First-principles data

compound, case, functional, remark, O K-edge absorption onset at a cross section of 0.25 Mb [eV], "O K-edge XAS intensity-weighted average energy (IWAE, 528–548 eV) [eV]", position of the 1st of 3 absorption peaks at the O K edge [eV], hν at the 2nd of 3 O K-edge absorption maxima [eV], energy of the 3rd of 3 absorption maxima at the oxygen K edge [eV]
low-density a-InGaZnO₄ (ρ = 5.24 g/cm³), "O atom (neighbours Ga at 1.87 Å (which has 4 O), Ga at 1.90 Å (4 O), In at 2.23 Å (6 O)), quenched sample no. 1, free of defects, convolved with a 1 eV broadening function, energies calibrated on the observed peak of ZnO", r2SCAN with a full core hole, such values missed their lab check; a learned potential made the glass, 532.49, 538.20, 534.6, 541.0, 545.4